Relaxed structures from a DFT study of interstitial Mg in Ga3AlAs4 (P-43m)

They can include metastable forms and reference structures, such as a clean host or a free molecule. Learned potentials proposed many of the starting structures, and made any amorphous part.

A periodic cell (Al12As48Ga36Mg, charge +1, atomic moments summing to 0.5 μB), relaxed in r2SCAN:
97
Lattice="5.6712 11.3425 5.6712 5.6712 5.6712 -11.3425 -5.6712 11.3425 -5.6712" pbc="T T T"
Ga 2.677 16.804 -14.017
As 4.233 12.767 -12.763
As 4.248 24.078 -12.758
As 1.262 15.457 -12.616
Al 5.633 11.355 -11.335
Ga 2.825 14.117 -11.288
Al -0.053 17.001 -11.284
Al 5.67 16.975 -11.341
Ga 2.824 19.828 -11.343
Al 5.657 22.704 -11.298
Al 5.662 28.316 -11.349
As 4.264 9.895 -9.947
As 1.396 12.715 -9.907
As 7.082 12.737 -9.927
As -1.457 15.571 -9.905
As 4.241 15.578 -9.921
As 1.41 18.412 -9.922
As 7.072 18.413 -9.932
As 4.245 21.244 -9.929
As 7.084 24.113 -9.903
Ga 5.674 8.487 -8.506
Ga 2.878 11.33 -8.538
Ga 8.486 11.32 -8.491
Ga -0.008 14.158 -8.504
Ga 5.674 14.159 -8.504
Ga 2.832 16.996 -8.499
Ga 8.499 16.995 -8.509
Ga -0.009 19.827 -8.5
Ga 5.658 19.821 -8.505
Ga 2.81 22.643 -8.506
Ga 8.492 22.671 -8.495
Ga 5.604 25.459 -8.497
As 1.5 9.853 -7.181
As 4.264 7.054 -7.099
As 7.079 9.903 -7.086
As -1.424 12.727 -7.066
As 4.257 12.745 -7.087
As 1.407 15.574 -7.09
As 7.086 15.579 -7.095
As 4.246 18.411 -7.08
As 9.92 18.408 -7.083
As 1.396 21.243 -7.084
As 7.076 21.245 -7.093
As 4.217 24.05 -7.078
Al 0.105 11.202 -5.773
Ga -2.983 14.289 -5.818
Ga 2.863 8.47 -5.681
Al 5.665 11.324 -5.666
Ga 2.828 14.159 -5.677
Ga 8.497 14.155 -5.675
Al -0.002 16.982 -5.677
Al 5.665 16.981 -5.681
Ga 2.819 19.827 -5.672
Ga 8.495 19.823 -5.677
Al 5.66 22.651 -5.672
As 1.404 7.099 -4.282
As -1.407 9.936 -4.266
As 4.248 9.907 -4.257
As -4.244 12.734 -4.263
As 1.389 12.729 -4.256
As 7.082 12.738 -4.258
As 4.245 15.577 -4.257
As 9.913 15.576 -4.251
As 1.401 18.408 -4.259
As 7.084 18.395 -4.274
As 4.244 21.245 -4.256
Mg -1.481 12.78 -4.185
As -1.428 15.561 -4.247
Ga 2.829 5.696 -2.868
Ga 2.884 17.05 -2.851
Ga 5.677 19.813 -2.871
Ga 0.003 8.494 -2.831
Ga 2.836 11.308 -2.824
Ga 5.664 14.153 -2.841
Ga 8.495 16.986 -2.835
Ga -0.015 19.819 -2.839
Ga 2.817 22.649 -2.84
Ga 0.16 14.296 -2.682
As 1.31 4.341 -1.517
As 4.247 7.064 -1.411
As 1.417 9.903 -1.412
As -1.414 12.736 -1.436
As 4.248 12.743 -1.415
As 7.074 15.575 -1.422
As 4.281 18.441 -1.409
As 1.405 21.241 -1.422
As 1.528 15.708 -1.315
Ga 2.835 8.479 0.009
Al 5.659 11.314 0.005
Ga 2.859 14.146 0.034
Ga 8.488 14.153 -0.003
Al 5.673 16.992 -0.002
Ga 2.83 19.835 -0.003
As 4.242 9.906 1.42
As 7.075 12.741 1.416
As 4.246 15.597 1.423
Ga 5.63 14.141 2.81

A periodic cell (Al12As48Ga36Mg, charge +2), relaxed in r2SCAN:
97
Lattice="5.6712 11.3425 5.6712 5.6712 5.6712 -11.3425 -5.6712 11.3425 -5.6712" pbc="T T T"
As 1.395 15.571 -12.741
Al -0.001 11.345 -11.342
Ga 2.843 14.162 -11.339
Al -0.003 17.014 -11.342
Ga 2.841 19.855 -11.211
As 4.223 9.952 -9.947
As 1.413 12.764 -9.929
As -1.42 15.6 -9.936
As 4.238 15.595 -9.918
As 1.398 18.414 -9.9
As 4.277 21.294 -9.894
Ga 5.54 8.517 -8.507
Ga 2.813 11.353 -8.502
Ga 0.002 14.189 -8.526
Ga 5.672 14.199 -8.495
Ga 2.846 17.018 -8.486
Ga 5.681 19.847 -8.487
Ga 2.83 22.694 -8.483
Ga 5.661 25.501 -8.511
As 4.225 7.074 -7.069
As 1.407 9.929 -7.091
As -1.398 12.745 -7.117
As 4.248 12.769 -7.103
As 1.423 15.585 -7.092
As 7.089 15.609 -7.084
As 4.259 18.435 -7.081
As 1.418 21.272 -7.077
As 7.086 21.277 -7.084
As 4.253 24.105 -7.079
As 7.046 9.974 -7.044
Ga -2.836 14.188 -5.802
Al 0 5.674 -5.673
Ga 2.817 8.518 -5.669
Al 0.001 11.343 -5.674
Ga 2.854 14.192 -5.668
Ga 8.497 14.197 -5.661
Al 5.673 17.019 -5.668
Al 0.062 17.079 -5.732
Ga 8.484 19.844 -5.676
Ga 2.842 19.855 -5.671
Al 5.611 11.407 -5.609
As 1.413 7.093 -4.258
As -1.399 9.9 -4.276
As -4.301 12.726 -4.3
As 1.443 12.743 -4.273
As -1.373 15.646 -4.296
As 4.265 15.601 -4.253
As 7.079 18.436 -4.253
As 4.257 21.271 -4.261
As 4.25 9.913 -4.248
As 7.098 12.769 -4.243
As 9.919 15.6 -4.236
As 1.428 18.44 -4.244
Ga 2.841 5.681 -2.859
Ga 2.832 22.686 -2.861
Ga 0.003 8.491 -2.828
Ga 5.674 8.521 -2.818
Ga -2.839 11.218 -2.839
Ga 2.856 11.347 -2.825
Mg -2.836 14.181 -2.836
Ga 0.131 14.183 -2.83
Ga 5.671 14.184 -2.829
Ga 2.86 17.023 -2.841
Ga 8.481 17.015 -2.839
Ga 0.01 19.868 -2.846
Ga 5.664 19.854 -2.84
As 1.395 4.281 -1.448
As -1.422 7.083 -1.421
As 4.24 7.098 -1.423
As 1.425 9.924 -1.432
As -1.375 12.719 -1.374
As 4.261 12.764 -1.412
As 1.448 15.623 -1.395
As 7.081 15.6 -1.414
As 4.263 18.433 -1.418
As -1.395 18.466 -1.395
As 1.435 21.27 -1.423
Al -0.005 5.678 -0.005
Ga 2.848 8.528 0.001
Al 5.675 11.348 0.001
Ga 2.856 14.176 0.011
Ga 8.502 14.182 -0.007
Al 0.006 17.021 0.005
Ga 2.831 19.829 -0.01
Al 0.061 11.283 0.061
As 1.397 7.12 1.397
As 4.259 9.938 1.418
As 1.423 12.771 1.423
As 7.089 12.765 1.409
As 4.259 15.606 1.415
As 1.419 18.428 1.42
Ga 2.838 5.805 2.838
Ga 2.837 11.343 2.837
Ga 5.667 14.173 2.813
Ga 2.833 17.005 2.833
As 4.247 12.776 4.248
Al 5.609 11.284 5.609

A periodic cell (Al12As48Ga36Mg), relaxed in r2SCAN with forces of up to 0.11 eV/Å left:
97
Lattice="5.6712 11.3425 5.6712 5.6712 5.6712 -11.3425 -5.6712 11.3425 -5.6712" pbc="T T T"
Ga -0.003 14.179 -14.17
Ga 2.833 17.023 -14.145
As 4.255 12.755 -12.755
As 4.25 24.099 -12.754
As 1.412 15.597 -12.747
As 4.245 18.434 -12.725
Al 0.018 17.042 -11.354
Ga 2.849 14.186 -11.344
Al 5.673 17.014 -11.33
Ga 2.839 19.858 -11.328
Al 5.666 22.681 -11.338
As 4.351 9.865 -10.013
As -1.474 15.668 -9.99
As 1.416 12.756 -9.947
As 4.258 15.599 -9.917
As 1.42 18.448 -9.926
As 4.255 21.275 -9.914
As 7.073 24.096 -9.916
Ga 2.935 11.222 -8.616
Ga -0.103 14.269 -8.592
Ga 2.85 5.683 -8.503
Ga 5.709 8.493 -8.501
Ga 5.691 14.169 -8.52
Ga 2.833 17.029 -8.515
Ga 5.672 19.848 -8.503
Ga 2.828 22.69 -8.505
As 4.272 7.102 -7.092
As 1.427 9.892 -7.09
As 7.104 9.922 -7.081
As 4.305 12.712 -7.134
As -1.457 12.759 -7.095
As 1.385 15.643 -7.121
As 7.084 15.598 -7.08
As 4.261 18.43 -7.08
As 1.415 21.268 -7.087
As 7.097 21.266 -7.088
As 4.253 24.1 -7.083
Ga 1.555 12.88 -7.002
Al 0.004 5.686 -5.655
Ga 2.85 8.495 -5.658
Al 5.68 11.327 -5.673
Ga -2.845 14.184 -5.659
Ga 8.506 14.18 -5.666
Al -0.009 17.019 -5.672
Al 5.729 17.069 -5.653
Ga 2.834 19.848 -5.671
Ga 8.542 19.84 -5.711
Al 5.665 22.67 -5.68
Ga -2.855 8.518 -5.635
Al -0.051 11.295 -5.62
Mg 3.033 14.359 -5.455
As -4.243 12.743 -4.251
As 7.079 12.767 -4.252
As 9.928 15.6 -4.251
As 7.142 18.475 -4.258
As 4.251 21.268 -4.251
As 1.411 7.106 -4.238
As -1.454 9.905 -4.204
As 4.251 9.931 -4.246
As 1.382 12.725 -4.183
As -1.408 15.59 -4.249
As 1.422 18.427 -4.249
As 4.442 15.795 -4.069
Ga 0.008 2.836 -2.845
Ga -2.837 5.672 -2.837
Ga 2.829 5.7 -2.824
Ga 0.003 8.511 -2.81
Ga 5.67 8.51 -2.834
Ga 2.825 11.329 -2.806
Ga -0.011 14.169 -2.802
Ga 5.722 14.2 -2.781
Ga -2.828 17.006 -2.835
Ga 2.849 17.072 -2.774
Ga -0.002 19.839 -2.833
Ga 5.668 19.838 -2.842
Ga 2.808 22.67 -2.838
As 1.43 4.255 -1.43
As 4.256 7.102 -1.409
As 1.419 9.916 -1.386
As 4.258 12.768 -1.416
As 1.421 15.606 -1.409
As 7.118 15.62 -1.382
As 4.255 18.477 -1.363
As 1.407 21.258 -1.407
Al -0.001 -0.002 0.001
Al 0.044 5.693 -0.026
Ga 2.848 8.508 0.009
Al 5.67 11.347 -0.007
Ga 2.839 14.182 0.004
Ga 8.503 14.176 -0.007
As 1.443 7.089 1.413
As 4.268 9.927 1.414
As 1.42 12.76 1.42
As 7.089 12.759 1.408
As 4.258 15.603 1.419
Ga 2.834 11.326 2.826
As 4.267 12.74 4.228

A periodic cell (Al6As24Ga18Mg), relaxed in r2SCAN with forces of up to 0.12 eV/Å left:
49
Lattice="-5.6712 -5.6712 5.6712 -5.6712 5.6712 5.6712 -5.6712 0 -11.3425" pbc="T T T"
Ga -8.491 -0.088 -8.511
As -7.108 1.29 -7.08
Ga -8.529 -2.851 -5.66
Al -5.68 -0.084 -5.693
Mg -9.47 3.68 -4.668
As -9.865 -4.4 -4.307
As -4.268 1.346 -4.265
As -12.733 4.176 -4.275
As -12.755 -1.525 -4.231
As -7.089 -1.48 -4.237
As -9.954 1.259 -4.225
Ga -11.286 -3.043 -2.872
Ga -2.85 -0.054 -2.855
Ga -8.52 -0.087 -2.806
Ga -11.405 2.643 -2.796
Ga -5.656 2.721 -2.782
As -9.924 -1.522 -1.412
As -4.262 -1.448 -1.431
As -7.103 1.336 -1.394
As -12.823 1.362 -1.363
As -9.926 4.162 -1.443
As -7.063 -4.229 -1.329
Ga -13.132 -1.917 -1.04
Al -0.101 0.023 -0.082
Al -11.344 -0.068 -0.007
Al -5.682 -0.059 0.011
Ga -8.495 2.787 0.002
Ga -8.521 -2.855 0.063
As -7.108 -1.433 1.449
As -4.257 1.337 1.426
As -9.925 1.38 1.401
As -7.084 4.198 1.42
As -12.673 -1.401 1.575
Ga -5.692 -2.872 2.828
Ga -8.54 -0.029 2.847
Ga -5.706 2.727 2.828
Ga -11.331 2.781 2.832
Ga -14.099 0.015 2.965
As -7.171 -4.239 4.225
As -4.372 4.282 4.168
As -9.949 -1.458 4.271
As -4.282 -1.473 4.254
As -7.112 1.344 4.275
Ga -8.51 2.812 5.632
Ga -8.559 -2.862 5.7
Al -5.703 -0.083 5.699
Al -11.344 -0.039 5.692
As -9.942 1.43 7.048
Ga -8.534 0.006 8.442

A periodic cell (Al6As24Ga18Mg, charge +2), relaxed in HSE06:
49
Lattice="-5.6712 -5.6712 5.6712 -5.6712 5.6712 5.6712 -5.6712 0 -11.3425" pbc="T T T"
As -7.138 1.389 -7.097
Ga -8.523 -2.843 -5.805
Al -5.63 0.048 -5.74
Ga -8.539 2.829 -5.696
As -9.979 -4.304 -4.306
As -7.055 -1.391 -4.308
As -9.958 1.422 -4.287
As -4.272 1.39 -4.235
Ga -11.481 -2.842 -2.855
Ga -11.362 2.83 -2.864
Mg -8.518 -2.846 -2.848
Ga -2.827 -0.019 -2.84
Ga -8.519 0.107 -2.85
Ga -5.674 2.829 -2.833
As -12.763 1.389 -1.463
As -9.981 -1.39 -1.389
As -4.236 -1.412 -1.403
As -7.078 1.42 -1.411
As -9.948 4.209 -1.414
Al -11.407 0.047 0.043
Al -5.674 -0.012 -0.007
Ga -8.496 2.829 -0.003
Ga -8.512 -2.843 0.106
As -12.758 -1.463 1.388
As -7.077 -1.41 1.426
As -9.898 1.389 1.399
As -4.27 1.407 1.4
As -7.098 4.237 1.417
Ga -5.682 -2.86 2.822
Ga -14.19 -0.125 2.821
Ga -8.5 -0.015 2.847
Ga -2.865 -0.016 2.798
Ga -11.226 2.829 2.829
Ga -5.682 2.809 2.822
As -7.104 -4.255 4.236
As -9.927 -1.431 4.236
As -4.289 -1.41 4.22
As -7.093 1.408 4.245
As -4.268 4.238 4.229
As -12.727 1.366 4.279
Al -5.743 5.603 5.599
Ga -8.531 -2.862 5.654
Al -11.294 -0.069 5.718
Al -5.692 -0.011 5.653
Ga -8.505 2.81 5.661
As -7.129 -1.413 7.048
As -9.932 1.415 7.079
As -7.109 4.24 7.08
Ga -8.538 -0.019 8.484

A periodic cell (Al6As24Ga18Mg, charge +1, net moment 1 μB), relaxed in HSE06:
49
Lattice="-5.6712 -5.6712 5.6712 -5.6712 5.6712 5.6712 -5.6712 0 -11.3425" pbc="T T T"
As -7.096 1.403 -7.094
Ga -8.679 -2.721 -5.863
Al -5.703 -0.012 -5.666
Ga -8.523 2.825 -5.692
As -9.921 -4.288 -4.286
As -7.104 -1.47 -4.269
As -9.931 1.397 -4.273
As -4.27 1.395 -4.27
As -12.747 4.249 -4.253
Ga -11.374 -2.884 -2.886
Ga -8.511 -0.012 -2.865
Ga -2.787 0.038 -2.864
Ga -11.386 2.763 -2.857
Ga -5.675 2.825 -2.852
Ga -5.503 -2.719 -2.699
As -9.866 -1.539 -1.517
As -12.791 1.366 -1.407
As -7.101 1.403 -1.449
As -4.152 -1.288 -1.322
As -10.039 4.097 -1.318
Al -11.235 -0.129 -0.138
Ga -8.501 -2.896 -0.02
Al -5.698 0.034 0.016
Ga -8.491 2.773 0.028
As -12.765 -1.412 1.395
As -7.117 -1.427 1.368
Mg -12.82 1.447 1.449
As -9.959 1.371 1.412
As -4.263 1.443 1.391
As -7.094 4.253 1.397
Ga -5.701 -2.837 2.774
Ga -8.524 -0.05 2.832
Ga -2.825 0.039 2.77
Ga -5.687 2.831 2.816
Ga -14.341 -0.171 2.971
As -4.37 -1.286 4.119
As -7.058 -4.241 4.245
As -9.931 -1.448 4.24
As -12.746 1.379 4.217
As -7.128 1.422 4.217
As -4.277 4.223 4.24
Ga -8.506 -2.84 5.646
Al -5.675 5.636 5.636
Al -11.32 -0.033 5.654
Al -5.731 0.033 5.658
Ga -8.487 2.83 5.684
As -7.096 -1.425 7.068
As -9.927 1.407 7.071
Ga -8.544 -0.051 8.491

A periodic cell (Al6As24Ga18Mg), relaxed in HSE06 with forces of up to 0.16 eV/Å left:
49
Lattice="-5.6712 -5.6712 5.6712 -5.6712 5.6712 5.6712 -5.6712 0 -11.3425" pbc="T T T"
As -7.018 -1.372 -9.907
Ga -8.458 0.03 -8.52
As -7.04 1.445 -7.116
As -9.826 -1.374 -7.041
Ga -8.441 -2.817 -5.652
Al -11.263 0.083 -5.702
Ga -8.465 2.855 -5.724
Al -5.675 -0.041 -5.619
As -9.864 -4.246 -4.268
As -9.853 1.467 -4.268
As -7.052 -1.444 -4.204
As -4.213 1.389 -4.199
Ga -11.388 -2.71 -2.957
Ga -8.448 0.051 -2.852
Ga -2.773 -0.005 -2.816
Ga -14.149 0.071 -2.846
Ga -11.285 2.849 -2.839
As -9.891 -1.347 -1.472
As -15.54 -1.364 -1.43
As -4.197 -1.391 -1.387
As -7.021 1.43 -1.411
As -12.715 1.454 -1.416
As -9.854 4.247 -1.42
Ga -9.723 -4.095 -1.311
Al -16.97 0.03 -0.011
Al -11.269 0.049 -0.034
Al -5.546 0.094 0.021
Ga -8.431 2.839 0.003
Mg -8.233 -2.609 0.228
As -12.62 -1.482 1.316
As -9.854 1.445 1.414
As -4.136 1.508 1.409
As -7.027 4.279 1.412
As -6.833 -1.168 1.614
Ga -14.014 -0.106 2.72
Ga -11.272 -2.844 2.848
Ga -5.601 2.882 2.821
Ga -5.56 -2.774 2.888
Ga -8.43 0.108 2.898
Ga -11.257 2.837 2.851
As -7.019 -4.214 4.242
As -9.854 -1.38 4.233
As -12.658 1.388 4.221
As -7.023 1.528 4.289
Ga -8.427 -2.772 5.631
Al -11.273 0.004 5.666
Ga -8.447 2.9 5.711
As -7.083 -1.28 7.003
As -9.89 1.472 7.079

A periodic cell (Al6As24Ga18Mg, charge +2), relaxed in DD-RSH-CAM:
49
Lattice="-5.6712 -5.6712 5.6712 -5.6712 5.6712 5.6712 -5.6712 0 -11.3425" pbc="T T T"
As -7.136 1.385 -7.093
Ga -8.522 -2.844 -5.806
Al -5.633 0.046 -5.738
Ga -8.54 2.829 -5.697
As -9.978 -4.303 -4.305
As -7.055 -1.392 -4.307
As -9.961 1.418 -4.29
As -4.276 1.386 -4.236
Ga -11.482 -2.843 -2.855
Ga -11.362 2.829 -2.865
Mg -8.518 -2.846 -2.848
Ga -2.826 -0.019 -2.838
Ga -8.519 0.106 -2.85
Ga -5.674 2.829 -2.832
As -12.76 1.385 -1.462
As -9.981 -1.391 -1.39
As -4.239 -1.409 -1.4
As -7.075 1.417 -1.408
As -9.952 4.211 -1.41
Al -11.404 0.046 0.041
Al -5.674 -0.011 -0.006
Ga -8.496 2.829 -0.004
Ga -8.513 -2.844 0.106
As -12.755 -1.461 1.384
As -7.074 -1.408 1.423
As -9.899 1.385 1.395
As -4.274 1.406 1.397
As -7.095 4.241 1.414
Ga -5.682 -2.859 2.822
Ga -14.19 -0.127 2.821
Ga -8.499 -0.015 2.847
Ga -2.866 -0.016 2.797
Ga -11.224 2.828 2.828
Ga -5.682 2.811 2.822
As -7.101 -4.256 4.241
As -9.93 -1.427 4.238
As -4.291 -1.407 4.223
As -7.09 1.406 4.248
As -4.27 4.242 4.232
As -12.728 1.367 4.278
Al -5.741 5.606 5.602
Ga -8.532 -2.86 5.653
Al -11.296 -0.066 5.716
Al -5.692 -0.011 5.653
Ga -8.504 2.811 5.661
As -7.126 -1.41 7.045
As -9.935 1.415 7.075
As -7.105 4.244 7.079
Ga -8.539 -0.019 8.482

A periodic cell (Al6As24Ga18Mg, charge +1, net moment 1 μB), relaxed in DD-RSH-CAM:
49
Lattice="-5.6712 -5.6712 5.6712 -5.6712 5.6712 5.6712 -5.6712 0 -11.3425" pbc="T T T"
As -7.091 1.398 -7.095
Ga -8.674 -2.725 -5.859
Al -5.702 -0.012 -5.664
Ga -8.523 2.82 -5.694
As -9.918 -4.291 -4.287
As -7.102 -1.469 -4.27
As -9.936 1.395 -4.275
As -4.269 1.393 -4.273
As -12.744 4.252 -4.255
Ga -11.368 -2.882 -2.884
Ga -8.512 -0.012 -2.865
Ga -2.791 0.035 -2.86
Ga -11.383 2.768 -2.854
Ga -5.675 2.821 -2.851
Ga -5.507 -2.722 -2.703
As -9.873 -1.529 -1.51
As -12.788 1.365 -1.407
As -7.1 1.398 -1.445
As -4.162 -1.295 -1.325
As -10.037 4.11 -1.321
Al -11.239 -0.125 -0.133
Ga -8.502 -2.893 -0.023
Al -5.696 0.033 0.017
Ga -8.494 2.776 0.024
As -12.763 -1.414 1.392
As -7.114 -1.426 1.367
Mg -12.816 1.443 1.445
As -9.961 1.371 1.409
As -4.266 1.443 1.391
As -7.094 4.255 1.393
Ga -5.701 -2.837 2.777
Ga -8.522 -0.047 2.833
Ga -2.829 0.037 2.773
Ga -5.689 2.834 2.817
Ga -14.335 -0.171 2.967
As -4.367 -1.293 4.129
As -7.058 -4.244 4.248
As -9.932 -1.445 4.239
As -12.746 1.378 4.216
As -7.125 1.422 4.223
As -4.276 4.225 4.241
Ga -8.507 -2.838 5.646
Al -11.323 -0.035 5.65
Al -5.673 5.636 5.635
Al -5.729 0.031 5.657
Ga -8.489 2.831 5.686
As -7.093 -1.423 7.068
As -9.934 1.405 7.065
Ga -8.546 -0.048 8.488

A periodic cell (Al6As24Ga18Mg), relaxed in DD-RSH-CAM with forces of up to 0.15 eV/Å left:
49
Lattice="-5.6712 -5.6712 5.6712 -5.6712 5.6712 5.6712 -5.6712 0 -11.3425" pbc="T T T"
As -7.013 -1.369 -9.907
Ga -8.457 0.03 -8.519
As -7.032 1.442 -7.114
As -9.828 -1.373 -7.038
Al -11.262 0.086 -5.704
Ga -8.465 2.852 -5.726
Ga -8.444 -2.821 -5.65
Al -5.679 -0.045 -5.614
As -9.868 -4.25 -4.264
As -9.853 1.464 -4.269
As -7.053 -1.448 -4.201
As -4.21 1.39 -4.21
Ga -11.389 -2.705 -2.959
Ga -8.449 0.048 -2.848
Ga -2.773 -0.005 -2.82
Ga -14.151 0.073 -2.846
Ga -11.283 2.848 -2.836
As -9.887 -1.353 -1.462
As -15.544 -1.36 -1.427
As -4.199 -1.387 -1.386
As -7.017 1.429 -1.41
As -12.712 1.452 -1.412
As -9.856 4.255 -1.418
Ga -9.724 -4.097 -1.31
Al -16.97 0.03 -0.01
Al -11.266 0.048 -0.036
Al -5.545 0.096 0.019
Ga -8.433 2.838 0.001
Mg -8.231 -2.607 0.232
As -12.614 -1.484 1.308
As -9.859 1.443 1.412
As -4.136 1.508 1.406
As -7.025 4.281 1.407
As -6.832 -1.165 1.608
Ga -14.009 -0.108 2.718
Ga -11.27 -2.845 2.845
Ga -5.601 2.883 2.82
Ga -5.562 -2.774 2.886
Ga -8.433 0.107 2.898
Ga -11.259 2.835 2.856
As -7.017 -4.218 4.242
As -9.86 -1.378 4.234
As -12.664 1.39 4.232
As -7.021 1.528 4.291
Ga -8.427 -2.771 5.628
Al -11.275 0.005 5.666
Ga -8.447 2.902 5.711
As -7.082 -1.272 6.997
As -9.894 1.47 7.074

A periodic cell (Al6As24Ga18Mg), relaxed in DD-RSH-CAM with forces of up to 0.11 eV/Å left:
49
Lattice="-5.6712 -5.6712 5.6712 -5.6712 5.6712 5.6712 -5.6712 0 -11.3425" pbc="T T T"
Ga -8.445 0.049 -8.52
As -7.021 1.436 -7.078
Ga -9.727 -4.101 -6.999
Al -11.268 0.044 -5.71
Al -5.546 0.1 -5.656
Ga -8.437 2.84 -5.663
Al -11.346 5.626 -5.61
Mg -8.233 -2.607 -5.449
As -12.608 -1.487 -4.358
As -9.865 1.436 -4.26
As -9.874 -4.286 -4.214
As -12.722 4.223 -4.204
As -6.834 -1.162 -4.068
Ga -14.005 -0.113 -2.958
Ga -11.262 -2.853 -2.828
Ga -5.567 -2.769 -2.782
Ga -2.782 0.032 -2.848
Ga -8.436 0.104 -2.773
Ga -11.258 2.834 -2.814
As -15.526 -1.418 -1.417
As -9.867 -1.378 -1.434
As -4.158 -1.366 -1.367
As -12.665 1.387 -1.442
As -7.016 1.522 -1.386
As -9.871 4.282 -1.382
Ga -8.43 -2.776 -0.046
Al -11.272 0.012 -0.002
Al -5.592 0.086 -0.029
Ga -8.445 2.895 0.036
As -7.088 -1.274 1.322
As -9.812 -4.164 1.41
As -12.693 -1.385 1.405
As -9.894 1.475 1.411
As -4.177 1.464 1.4
As -7.019 4.294 1.434
Ga -5.728 -2.7 2.713
Ga -11.273 -2.782 2.821
Ga -8.477 0.075 2.829
Ga -5.609 2.849 2.832
Ga -14.114 -0.006 2.855
As -7.032 -4.231 4.235
As -9.872 -1.355 4.246
As -4.215 -1.352 4.204
As -12.682 1.447 4.247
As -7.037 1.455 4.26
Ga -8.463 -2.815 5.616
Al -11.299 0.027 5.671
Ga -8.445 2.853 5.691
As -9.869 1.428 7.08
